Calculated properties

Crystal; Symmetry; System; Method; Density of states N(E) averaged over approximately E_F ± 0.4 eV [states/eV per atom]
Ga₂Al₂N₃As; Cm, no. 8; neutral antisite As on the Ga sublattice (As_{Ga}) (site 3 of 4), supercell of 32 atoms; r2SCAN; 0.052
Ba₂AgZn₇; P-4m2, no. 115; -; r²SCAN+D4; 0.572